DFT results

A surface Ru atom (bonded to 9 Ru, and to 2 O of the adsorbate; 1.1 Å below the adsorbate-free surface's top heavy atom) beside reacted O2 (split into 2 × O (on Ru)) on Ru(0001) slab with an ordered (2×2) overlayer of O adatoms in threefold hcp positions (¼ monolayer) (coverage = 0.99/nm2) was studied in r2SCAN on r2SCAN+rVV10 geometries (remark: other products may be lower), where its ground-state partial charge on Ru from Bader analysis equals 0.46 e and its Bader charge on core-ionised Ru, counting the hole's positive charge equals 0.13 e.
Within r2SCAN on r2SCAN+rVV10 geometries, a surface Ru atom (bonded to 2 H, 6 Al and 4 Ru; 0.1 Å above the adsorbate-free surface's top heavy atom) beside reacted CoCp2 (split into C10H8Co (on Ru) and 2 × H (on Ru)) on bare, unpassivated (110) RuAl (coverage = 1.00/nm2) (remark: other products may be lower) is found to have a ground-state partial charge on Ru from Bader analysis of -1.53 e and a Bader charge on core-ionised Ru, counting the hole's positive charge of -1.41 e.
Within r2SCAN meta-GGA, an extra Ru atom in porous OSG (SiCOH) with CH3:Si = 2:3 (charge: 0, configurational average over supercells) (remark: the glass is a bond-switching model; charge or spin leaves the guest in some cells; an electronic state is unsure; a saddle is unconfirmed) is found to have a Bader net charge qB of Ru at the top of the migration barrier of 0.40 e, a total magnetic moment at the transition state of migration of 0.7 μB, a nearest-neighbour distance of Ru at the migration saddle point of 1.54 Å and a strain energy of the glass at the transition state of migration of 9.59 eV.
Within r2SCAN meta-GGA, an excess Ru atom in non-crystalline Si₄O₅N₂ (in the 0 charge state, mean over the most stable site of each cell) (remark: a learned potential made the glass) is found to have a Bader effective charge of Ru, positive for electron loss of 0.16 e and a total magnetisation of 2 μB.
Ru on Ti's site in amorphous Ti42Si8N50 (mean over sites) was studied in r2SCAN meta-GGA (remark: a learned potential made the glass), where its Bader effective charge of Ru, positive for electron loss equals 0.32 e, its volume assigned to ruthenium by Bader partitioning of the charge density equals 15.8 Å3, its magnetic moment on Ru equals 0.0 μB and its shortest interatomic distance from Ru equals 2.04 Å.
Ru_W in a-W₅₀Si₂₀N₃₀ (mean across local environments, one per site) was studied in r2SCAN meta-GGA (remark: a learned potential made the glass), where its Bader effective charge of Ru, positive for electron loss equals 0.02 e, its volume assigned to ruthenium by Bader partitioning of the charge density equals 15.5 Å3, its magnetic moment on Ru equals 0.0 μB and its shortest interatomic distance from Ru equals 2.04 Å.
A substitutional Ru impurity at the vanadium site in VN [P6̄m2, hexagonal] was studied in r2SCAN meta-GGA, where its QTAIM atomic charge q(Ru) equals 0.83 e, its magnetic moment on the Ru atom equals 0.0 μB, its relaxation volume equals 1.9 Å3, its shortest Ru-N interatomic distance equals 2.10 Å and its shortest Ru-V interatomic distance equals 2.65 Å.
Within r2SCAN meta-GGA, an excess Ru atom in non-crystalline Ta₂O₅ (charge: +3, configurational average over supercells) (remark: a learned potential made the glass) is found to have a Bader net charge qB of Ru at the top of the migration barrier of 1.50 e, a total magnetic moment at the transition state of migration of 1 μB, a nearest-neighbour distance of Ru at the migration saddle point of 1.89 Å and a strain energy of the glass at the transition state of migration of 4.77 eV.